[DD-PBE0 on HSE06 geometries] monoclinic ZrO2 (P21/c), Sc on Zr's site next to Ta on Zr's site, charge -1, spin 1/2, about C1 symmetry, nucleus: Ta with 7 O at 2.02 to 2.24 Å, part of the defect and with the most spin (remark: transition-metal guests' couplings missed their lab check; much of the isotropic part may be the PAW potential's error; the PAW potential made test molecules' isotropic parts too large; the orbital term is left out, and may be large; the isotropic part lacks core polarization): isotropic ¹⁸¹Ta hyperfine coupling a = -496 MHz